DFT results

a-HfO$_2$ (6.7 OH/nm²), reaction Hf(NMe2)4 → HfC8H24N4(H)* (in which the surface's O-H bond parts, with what it took from the surface in brackets; Hf(NMe2)4 = tetrakis(dimethylamido)hafnium) at a full inhibitor layer of dichlorodimethylsilane (bound by SiMe2Cl2 + H* → SiC2H6Cl* + HCl; 3.3 per nm²), less one molecule per cell,, 1.19 nm² cell / ωB97M-V//r2SCAN+rVV10 (remark: not checked against measurements; one patch of a glass that a learned potential made) / transition-state level, with the zero of energy at the separated reactants: 0.01 eV / activation energy from the adsorbed state: 0.89 eV
clean Ru(0001), reaction Ru(tmm)(CO)3 → Ru(tmm)(CO)2* + CO* (Ru(tmm)(CO)3 = tricarbonyl(trimethylenemethane)ruthenium) at a full inhibitor layer of 1-octanethiol (bound by OctSH → C8H17S* + ½ H2; 5.7 per nm²), less one molecule per cell,, 1.57 nm² cell / rev-vdW-DF2//r2SCAN+rVV10 (remark: not checked against measurements; the inhibitors move aside, over an unknown barrier; the reference layer relaxed to a lower form; the top may be a constrained point on the way into the layer) / transition-state level, with the zero of energy at the separated reactants: 1.05 eV / shift of the transition-state energy by the inhibitor, inhibited less uninhibited surface, each at its best site: 4.39 eV
bare W(110), reaction Hf(NMe2)4 → C8H23HfN4* + H* (by C-H scission; Hf(NMe2)4 = tetrakis(dimethylamido)hafnium) at a full inhibitor layer of CF3C2H4SH (bound by CF3C2H4SH → C3H4SF3* + ½ H2; 6.1 per nm²), 1.48 nm² cell / r2SCAN+rVV10 (remark: not checked against measurements; from a constrained structure, not a true saddle) / transition-state level, with the zero of energy at the separated reactants: 7.22 eV / activation energy from the adsorbed state: 7.83 eV / shift of the transition-state energy by the inhibitor, inhibited less uninhibited surface, each at its best site: 10.84 eV
bare Cu(100), reaction Ru(tmm)(CO)3 → C7H5O3Ru* + H* (by C-H scission; Ru(tmm)(CO)3 = tricarbonyl(trimethylenemethane)ruthenium), 1.01 nm² cell / r2SCAN+rVV10 (remark: this method missed its lab check on barriers) / transition-state level, with the zero of energy at the separated reactants: -0.39 eV